DFT results

Compound & System & Theory & Remark & Pseudocubic lattice parameter, shortest axis [Å] & Median of the three pseudocubic lattice parameters [Å] & Longest cell edge in the pseudocubic setting [Å] \\
\hline
ZrO2 (Pca2₁) doped with Ti at 12.5% of the cation sublattice & epitaxial constraint: polar phase (111), biaxial strain -2%, orientation of lowest energy for this phase, 1 SQS, Zr28Ti4O64 & r2SCAN meta-GGA & not checked against measurements & 5.001 & 5.027 & 5.232 \\
monoclinic (P21/c) ZrO2 with Zn on 3.12% of the cation sites and compensating vacancies on 1.56% of the O sites & clamped to the polar phase's (001) plane at +2% biaxial strain, in its own lowest orientation, one quasi-random Zr31ZnO63 cell & DFT-LDA & not checked against measurements & 5.109 & 5.114 & 5.310 \\
t-phase HfO2 (space group P42/nmc) with 12.5 cation% Ti & epitaxial constraint: polar phase (111), biaxial strain -2%, orientation of lowest energy for this phase, 1 SQS, Hf28Ti4O64 & r²SCAN+rVV10 & not checked against measurements; the tetragonal cell is distorted, and is tetragonal only on average & 5.023 & 5.032 & 5.196 \\
silicon-doped Hf0.75Zr0.25O2, antipolar orthorhombic phase (Pbca), dopant concentration 3.12% of cation sites & stress-free, Hf23Zr8SiO64 SQS supercell, one configuration & r²SCAN+rVV10 & not checked against measurements & 4.991 & 5.055 & 5.213 \\
antipolar Pbca phase of HfO2 with Gd substituted on 6.25% of the cation sites and 1.56% of the O sites vacant for charge compensation & epitaxial constraint: polar phase (001), biaxial strain -3%, orientation of lowest energy for this phase, 1 SQS, Hf30Gd2O63 & r2SCAN meta-GGA & not checked against measurements & 4.898 & 5.109 & 5.304 \\
nitrogen-doped Hf0.5Zr0.5O2, monoclinic P21/c polymorph, 3.12% anion-site substitution, 1.56% of O sites vacant as compensation & epitaxial constraint: polar phase (111), biaxial strain +2%, orientation of lowest energy for this phase, 1 SQS, Hf16Zr16O61N2 & r2SCAN meta-GGA & not checked against measurements & 4.977 & 5.143 & 5.332 \\
polar Pca2₁ Hf0.5Zr0.5O2 containing Y on 12.5% of cation sites together with compensating O-site vacancies on 3.12% of O sites & epitaxial constraint: polar phase (001), biaxial strain +2%, orientation of lowest energy for this phase, 1 SQS, Hf14Zr14Y4O62 & DFT-LDA & not checked against measurements & 4.974 & 5.137 & 5.299 \\
antipolar orthorhombic (Pbca) Hf0.5Zr0.5O2 with Al on 3.12% of the cation sites, Sc on 3.12% of the cation sites and compensating vacancies on 1.56% of the O sites & stress-free, one quasi-random Hf15Zr15AlScO63 cell & r2SCAN meta-GGA & not checked against measurements & 5.020 & 5.078 & 5.232 \\
polar Pca2₁ ZrO2 containing Ba on 6.25% of cation sites together with compensating O-site vacancies on 3.12% of O sites & epitaxial constraint: polar phase (001), biaxial strain +2%, orientation of lowest energy for this phase, 1 SQS, Zr30Ba2O62 & r²SCAN+rVV10 & not checked against measurements & 5.014 & 5.157 & 5.422 \\
tetragonal (P42/nmc) Hf0.5Zr0.5O2 with Al on 6.25% of the cation sites and F on 3.12% of the anion sites & stress-free, one quasi-random Hf15Zr15Al2O62F2 cell & HSE06 hybrid DFT & not checked against measurements; the tetragonal cell is distorted, and is tetragonal only on average & 5.053 & 5.064 & 5.212 \\
La,Ta co-doped antipolar orthorhombic Pbca Hf0.5Zr0.5O2 with 6.25% La and 6.25% Ta on the cation sites & epitaxial constraint: polar phase (001), biaxial strain -2%, orientation of lowest energy for this phase, 1 SQS, Hf14Zr14La2Ta2O64 & r2SCAN meta-GGA & not checked against measurements & 4.987 & 5.185 & 5.274 \\
yttrium- and phosphorus-codoped HfO2, space group Pbcn (No. 60), cation-site fractions 3.12% Y and 3.12% P & stress-free, Hf30YPO64 SQS supercell, one configuration & r²SCAN+rVV10 & not checked against measurements & 4.915 & 5.168 & 5.710 \\